Simulation summary

Interstitial vanadium (V, which isn't a vacancy) in zinc-blende SiGe [F-43m] (an ordered alloy, charge +1, spin 2, about Td symmetry, nucleus: Si with 4 Ge at 2.40 Å, 9.91 Å from the atom with the most spin, mean of 12 alike) was studied in DD-PBE0 on HSE06 geometries (remark: the ground state is unsure; a mean over unlike nuclei or directions), where its net spin on the atom (in its Voronoi cell) equals 0.002 electrons. A C atom (in C6H5CoO; bonded to O and Co, and to 3 Ni of the surface) of the adsorbed product of the step CoCp(CO)2 → Co(C5H5)(CO)* + CO* on bare Ni(111) slab (coverage 1.20 per nm²) was studied in RPBE ΔSCF on r2SCAN+rVV10 geometries (remark: not checked against measurements; the product may have lower forms), where its core-level C 1s binding-energy shift (relative to C bonded to O and Co in gaseous CoCp(CO)2, after adding the adsorbate-free surface's work function) equals -2.44 eV. An Y-for-Hf substitution in baddeleyite-type HfO<sub>2</sub> (charge -1) was studied in PBEsol (partly with r2SCAN force constants) + T-matrix (remark: not checked against measurements; the defect's scattering is probably a little low; a charged defect's resonance can depend on the cell's size; the host's anharmonic force constants fit less well than usual), where its lowest resonant phonon-scattering frequency (sharp or broad, from the scattering phase shifts) equals 7.8 THz. The reaction NH2* → NH* + H* (decomposition of an adsorbed fragment; the group's H moves to a surface C atom that is two bonds from its site) at two neighbouring top atoms (C-NH2 and bare C) on otherwise H-covered diamond(111) (0.88 nm² cell) was studied in r2SCAN+rVV10 (remark: its k-points omit Γ, so the gap may be too wide), where its highest occupied level of the slab (before the step, relative to vacuum) equals -4.14 eV and its lowest unoccupied level of the slab (before the step, relative to vacuum) equals -2.00 eV.